Simulation summary

According to r2SCAN+D3(BJ), orthorhombic Y2ScIrGa3Sn2 (Amm2) has a D(E) averaged from about 0.2 eV below to about 0.2 eV above E_F of 0.257 states/eV per atom.
According to DFT (PBEsol), monoclinic AgAlSnS4 (C2) has an electron effective mass m* of 0.25 m0.